Computed values

| Crystal | Symmetry | Case | Theory | Remark | Result |
|---|---|---|---|---|---|
| ZnEt2 adsorbed on fluorinated wurtzite ZnO(0001), with 5.6 bridging F per nm² | - | coverage 0.92 per nm², intact | r2SCAN+rVV10 | the slab has an unscreened polarization field; a bond of the surface opens | slab deformation energy 1.11 eV; ΔE<sub>def</sub> of the adsorbate 1.12 eV; adsorbate-surface interaction energy relative to the deformed fragments -4.01 eV; nonlocal dispersion contribution to the adsorption energy -0.55 eV |
| OH-terminated α-cristobalite SiO<sub>2</sub>(101) with 4.9 single Si-OH groups per nm² | - | band of the symmetric C-H stretch of CH3 bonded to N (mixed with the C-H stretch of CH3 bonded to N; 6 modes per cell) at the reacting site after the step Hf-O-H* + Hf(NMe2)4 → Hf-O-Hf(NMe2)3* + HNMe2 (earlier: HfCl4 binds at O-H and loses Cl as HCl, then H2O replaces the grafted group's Cl with OH, releasing HCl (three times)), 1.6 nm² cell | rev-vdW-DF2 | such values missed their lab check in r2SCAN+rVV10; the product may have lower forms | intensity-weighted average harmonic wavenumber 2858 1/cm |
| unmodified RuAl (110) surface | - | ordered monolayer of the amine C6H7N (R-NH2 → RNH2*, R = phenyl), 3.99 molecules per nm², 2 per cell | rev-vdW-DF2 | not checked against measurements; r2SCAN+rVV10's magnetism here may be an artefact | reaction energy per molecule relative to the uncoated surface and gas-phase molecules (negative = favorable) -1.15 eV; area-normalised energy of reaction between the uncoated substrate and the vapour (negative when exothermic) -4.6 eV/nm²; work function of the bare surface 4.94 eV |
| amorphous Si3N4 with 4.3 NH2 and 4.3 NH per nm² | - | etch step (*N)3SiF + HCl(g) → (*N)2SiClF + *NH (HCl breaking the Si-N back bond), at the Si that starts bonded to F at 1.61, N at 1.74, N at 1.74 and N at 1.75 Å, whose 1.74 Å bond breaks, 1.16 nm² cell | RPBE//r2SCAN+rVV10 | not checked against measurements; a proton is already shared or passed in the adsorbed state; one patch of a glass that a learned potential made; one site of one small amorphous model; the surface is metastable, as it has a lower form | energy of adsorption before reaction (negative = favourable) -0.57 eV |
| single Mn adatom at a densely packed step edge of Ni(100) | - | - | transition-state theory on r2SCAN+rVV10 with RPBE's prefactor | this method missed its lab check on barriers | single-path rate of terrace migration by hopping at 25 °C 14000 s⁻¹; single-path rate of terrace migration by hopping at 100 °C 660000 s⁻¹; single-path rate of terrace migration by hopping at 250 °C 5.4e+07 s⁻¹; single-path rate of terrace migration by hopping at 400 °C 6.3e+08 s⁻¹ |
| Mn diffusion along the Σ5 (210)[001] symmetric tilt grain boundary in fcc Ir | - | - | DFT (PBEsol) | the same calculation in r2SCAN missed its lab check | relative stability of substitutional Mn (energy above the lowest-energy Mn state there) 0.00 eV; relative energy of the substitutional Mn–vacancy pair on Ir sites, referenced to the most stable Mn state there 1.58 eV; energy of the Mn interstitial/interstitialcy relative to the lowest-energy Mn configuration there 0.97 eV |
| amorphous HfO<sub>2</sub> bearing 6.7 OH groups per square nanometer | - | C atom (bonded to 2 F, and to O and Hf of the surface) of intact adsorbed CF2, coverage 0.84 per nm² | PBEsol ΔSCF on r2SCAN+rVV10 geometries | not checked against measurements; one small patch, and a learned potential made the glass; partly dissociated, with a bond stretched by over 18%; at best metastable, as a reacted form is lower; a bond of the surface opens | XPS chemical shift of C 1s vs. C bonded to 2 F in CF<sub>2</sub>(g) -5.17 eV |
| amorphous InGaZnO<sub>4</sub> slab bearing 6.9 OH per square nanometer of surface | - | gain peak (mostly the antisymmetric C-H stretch of CH3 bonded to C) in the infrared difference spectrum (after less before, reacting groups only, field normal to the surface, 20 cm-1 line width) of the step O-AlMe(OiPr)* + H2O → O-Al(OH)(OiPr)* + CH4 (earlier: AlMe2(OiPr) monomer binds at O-H and loses Me as CH4), 1.2 nm² cell | r2SCAN+rVV10 | such values missed their lab check in r2SCAN+rVV10; one small patch, and a learned potential made the glass; the product may have lower forms | wave number (harmonic) 3103 1/cm |
| amorphous InGaO_x (In/Ga = 1/5) | - | O atom (bonded to 2 In and 2 Ga at 1.83 to 2.36 Å), defect-free, quenched sample 3 | HSE06 on r2SCAN geometries | such values missed their lab check; a learned potential made the glass | nuclear quadrupole coupling constant C_Q of ¹⁷O -3.79 MHz |
| α-SnO | P4/nmm | Y on Sn's site next to a vacancy of Sn, charge -1, atom: Y with 5 O at 2.18 to 2.28 Å, part of the defect | HSE06 ΔSCF on r2SCAN geometries | such values missed their lab check, which had only other elements | Y 3d core-level binding energy shift relative to substitutional Y on the Sn site in charge state +1 -0.77 eV |
| amorphous In-Ga-Zn oxide (In:Ga:Zn = 5:1:3) | - | In atom (bonded to 6 O; 2.49 Å from the defect) at interstitial H (charge +1; as a hydroxyl; nearest metals In at 2.5 Å, In at 2.6 Å, Zn at 2.6 Å, In at 2.7 Å and Zn at 2.7 Å) | r2SCAN meta-GGA | such values missed their lab check, which had only other elements; a learned potential made the glass | C_Q(¹¹⁵In) 205 MHz; quadrupolar asymmetry 0.40 |
| Ge-H cleavage, Ge(SiH<sub>3</sub>)<sub>3</sub>-H cluster for SiGe, OH⁻ with N(CH<sub>3</sub>)<sub>4</sub>⁺, aqueous | - | 3 further explicit waters, etchant at 1 mol/L, its parts already together, direct path with no adduct | r2SCAN-D4/SMD//B3LYP-D4 | this method missed its lab check; the change with temperature is unreliable; rough, as its top isn't a saddle; ωB97M-V's barriers for Ge and SiGe are far above those from measured etch rates | log₁₀(k<sub>TST</sub>/s⁻¹) per bond (80 °C, [preassociated etchant] = 1 M) -6.3 |